First-principles data

TM gives W substituting for Sc (site 2 of 2) in Sc4C2Bi (space group R-3m) (25% W) a density of states within about 0.4 eV of the Fermi energy of 0.599 states/eV per atom.

r2SCAN gives orthorhombic intermetallic Ag6Au2Al (space group Immm, No. 71) an average distance between Au and its 12 nearest neighbours of 2.904 Å.

PBEsol predicts that a Cr_{Si} center in orthorhombic Mg2SiO4 (space group Cmc21, No. 36) (sublattice concentration 1/6) has a net spin magnetisation per cell of 2 μB.

PET-MAD-S 1.6 (machine-learned potential) gives the (010) orthorhombic intermetallic NbW2Mo3 surface (space group Cmmm, No. 65) (4.7 Å thick layer) a surface energy γ of 3.95 J m⁻².

r2SCAN gives Bi substituting for Ge (site 2 of 4) in SnSi2Ge3 (space group P-4m2) (1 in 12) a cell length a of 4.104 Å, a unit cell dimension c of 17.36 Å, an average of the 4 shortest interatomic distances from the doping site of 2.696 Å and a ΔV_atom/V_atom of 3.236 %.

r2SCAN gives a N_{Ge} center (site 1 of 3) in trigonal Sn5Ge3Si4 (space group P3m1, No. 156) (sublattice concentration 1/9) a cell length a of 4.139 Å, a unit cell dimension c of 20.77 Å, an average of the 4 shortest interatomic distances from the doping site of 2.189 Å and a ΔV_atom/V_atom of -3.335 %.

HSEsol gives TiAl (space group P3m1) a density of states within about 0.4 eV of the Fermi energy of 0.645 states/eV per atom.

HSE06 predicts that Pd substituting for Ni in SrNi2Zn3 (space group P6/mmm) (1 in 12) has a substitutional energy of -1.16 eV.

PBEsol gives a Cu_{Ni} center in tetragonal UNi2P2 (uranium nickel phosphide) (space group I4/mmm, No. 139) (sublattice concentration 1/10) a cell length a of 3.690 Å, a unit cell dimension c of 10.02 Å, an average of the 4 shortest interatomic distances from the doping site of 2.302 Å and a ΔV_atom/V_atom of 0.649 %.

HSE12 predicts that orthorhombic CoPSe (space group Pbca, No. 61) has a calculated minimum direct energy gap of 2.154 eV.

r2SCAN gives the (0001) surface of In2Te3 (space group R-3c) (13.3 Å film) a surface energy γ of 0.06 J m⁻².

SevenNet-l3i5 (machine-learned potential) predicts that a Zr_{Cd} center in wurtzite-stannite Cu2CdSiS4 (sublattice concentration 1/4) has a substitutional energy of -1.16 eV.

r2SCAN gives a (100) film of Mn2Ga5 (about 9 Å thick, with In for the outermost Ga) a net spin moment of 0.87 Bohr magnetons per atom.

GFN1-xTB (tight binding) predicts that triclinic ordered Pt5Se0.5S3.5 (space group P1, No. 1) has a calculated energy band gap of 0.00 eV.

PBEsol gives monoclinic V2OH4 (space group C2/m, No. 12) an atomic volume of 6.8 Å^3/atom.

SevenNet-l3i5 (machine-learned potential) predicts that a (10-10) slab of hexagonal BaCrS3 (barium chromium sulfide) (space group P63/mmc, No. 194) (22.8 Å thick layer) has a surface energy γ of 0.20 J m⁻².